Calculated properties

When Ca$_{2}$RhAs$_{2}$ in C2/m is calculated with DFT-r2SCAN, the heat of formation is -1.06 eV/atom.

When scandium sesquisulfide (Sc$_{2}$S$_{3}$) in R$\bar{3}$ is calculated with DFT-r2SCAN, the average Sc Bader charge is 1.88 e and the average S Bader charge is -1.26 e.

When C$_{28}$H$_{18}$N$_{4}$O$_{2}$ in P$\bar{1}$ is calculated with r2SCAN+rVV10, the d$_{NN}$(C–H) is 1.08 Å, the d$_{NN}$(C–N) is 1.16 Å, the d$_{NN}$(C–O) is 1.35 Å and the smallest carbon–carbon separation d$_{min}$ is 1.36 Å.

We ran DFT-r2SCAN on ScNiZn5 in P4/mmm and found that its unscreened Drude plasma energy is 5.40 eV, its smallest principal Drude plasma energy ħω_p is 5.24 eV, its lowest-energy plasmon is 13.26 eV, its localized surface plasmon resonance quality factor −ε$_{1}$/ε$_{2}$ at 633 nm is 0.46, its solar-weighted absorptance of an optically thick sample is 33 % and its visible light transmittance of a 10 nm film is 27 %.

We ran DFT-r2SCAN on Ba2PdGe2 in C2/m and found that its smallest germanium–germanium separation d$_{min}$ is 2.42 Å, its d$_{NN}$(Pd–Ge) is 2.63 Å and its d$_{NN}$(Ba–Ge) is 3.28 Å.

When C$_{4}$H$_{8}$Br$_{2}$O$_{2}$Zn in P2$_{1}$/c is calculated with r2SCAN+rVV10, the DOS effective mass m$_{d}$* of the conduction band is 1.1 m0, the effective density of states in the conduction band at 300 K is 3e+19 cm⁻³, the energy separation to the next conduction band is 0.12 eV, the hole effective mass is 14 m0, the m$_{dh}$* is 14 m0 and the effective DOS N$_{v}$ (T = 300 K) is 1.3e+21 cm⁻³.

When Hf$_{5}$Rh$_{6}$Pd in Immm is calculated with DFT-r2SCAN, the ε$_{2}$^inter(3 eV) is 15 and the ε$_{2}$^inter(5 eV) is 14.

We ran r2SCAN+rVV10 shifted to the HSE06 gap on K$_{2}$CeSc$_{2}$S$_{6}$ in C2/m and found that its calculated absorption onset energy minus bandgap is 0.38 eV, its optical absorption edge at 10 μm⁻¹ (direct transitions only) is 3.04 eV, its absorption coefficient at 589 nm from direct transitions is 0.00 per μm and its η$_{max}$ of an ideal 0.5 μm thick solar cell (direct transitions only) is 6.6 %.

We ran DFT-r2SCAN on Hf$_{4}$MnBi$_{2}$ in I4/mcm and found that its average atomic basin volume of hafnium from Bader analysis is 17.4 Å^3, its average atomic basin volume of manganese from Bader analysis is 18.4 Å^3 and its average atomic basin volume of bismuth from Bader analysis is 36.5 Å^3.

We ran DFT-r2SCAN on RuCuZn$_{3}$ in Cmcm and found that its V/N is 13.1 Å^3/atom.

When Cs$_{2}$KGeBr$_{5}$ in Cmc2$_{1}$ is calculated with r2SCAN+rVV10, the K-site V$_{zz}$ is 1.61 ×10²¹ V/m², the K-site field-gradient asymmetry parameter is 0.41, the K NQCC (absolute value) is 2.35 MHz, the highest-frequency K NQR line is 1.21 MHz, the Ge-site V$_{zz}$ is -5.84 ×10²¹ V/m² and the Ge-site field-gradient asymmetry parameter is 0.32.

When ErS in Fm-3m is calculated with DFT-r2SCAN, the absorption cross section per unit volume of a small sphere in water from 400 to 700 nm is 71 μm²/μm³ and the absorption cross section per unit volume of a small sphere in water from 700 to 1350 nm is 1.6 μm²/μm³.

When NiIr$_{2}$Zn$_{4}$ in I4/mmm is calculated with DFT-r2SCAN, the reflectivity at 450 nm is 57 %, the reflectivity at 550 nm is 57 %, the reflectivity at 633 nm is 62 % and the reflectivity at 650 nm is 63 %.

When Na3PbF7 in Cm is calculated with DFT-r2SCAN, the valence-band hole effective mass at an angle of 4° to the reciprocal axis c* is 2.3 m0, the hole effective mass along [010] is 6.8 m0 and the hole effective mass at 4° from the a axis is 16 m0.

When MgPt in P4/mmm is calculated with DFT-r2SCAN, the second-order elastic constant C$_{11}$ is 244 GPa, the second-order elastic constant C$_{12}$ is 70.0 GPa, the second-order elastic constant C$_{13}$ is 113 GPa, the second-order elastic constant C$_{33}$ is 168 GPa, the second-order elastic constant C$_{44}$ is 86.4 GPa and the second-order elastic constant C$_{66}$ is 63.9 GPa.

When Ni2VGa in I4/mmm is calculated with DFT-r2SCAN, the Ni-site V$_{zz}$ is 0.95 ×10²¹ V/m², the Ni-site field-gradient asymmetry parameter is 0.00, the Ni NQCC (absolute value) is 3.71 MHz, the highest-frequency Ni NQR line is 1.85 MHz, the V-site V$_{zz}$ is 2.53 ×10²¹ V/m² and the V-site field-gradient asymmetry parameter is 0.00.